Q: What does harmonic transition-state theory on RPBE//rev-vdW-DF2 give for SiH4(a) → SiH3(a) + H(a) on the Mo(321) surface with a preadsorbed silicon density of 5.4 atoms/nm² (surface cell area 1.11 nm²) (remark: an adsorbed state may be short-lived; it may split as it lands)?
A: The log10 of the forward rate constant in s⁻¹ (200 °C) is 12.8, the log10 of the forward rate constant in s⁻¹ (300 °C) is 12.8 and the log10 of the forward rate constant in s⁻¹ (400 °C) is 12.8.

Task: estimate the DFT (r2SCAN) result for P-core undissociated 60° dislocation with Cu on the In site, in InP (indium phosphide) [F-43m] (Burgers vector 1/2⟨110⟩, line along ⟨110⟩, glide plane (111), core structure: glide set, with a 5/7 ring and a single period, one defect per 16.7 Å of line) (remark: this method missed its lab check in Si; the core shifts or is rebuilt, so it depends on the defects' spacing; includes the potential of a charged line, which depends on the cell).
Answer: binding energy to the dislocation (positive if they attract, Fermi level 0.53 eV above the valence band) 1.60 eV and binding energy to the dislocation (positive if they attract, Fermi level 0.89 eV above the valence band) 0.44 eV